Computed values

compound; system; theory; remark; maximum depth d_max of Kr below the topmost host atom (negative above it) [Å]; maximum energy imparted to any substrate atom [eV]
dimerized Si0.5Ge0.5(100) (2×1) with one Cl adsorbed on every dimer atom; one impact of a neutral 25 eV Kr atom, normal incidence, impact parameter 0.53 Å to Cl (2.0 Å above the top) and 1.22 Å to Ge (at the top), slab at 0 K; RPBE molecular dynamics; "not checked against measurements; one trajectory, not a mean"; -2.52; 14.13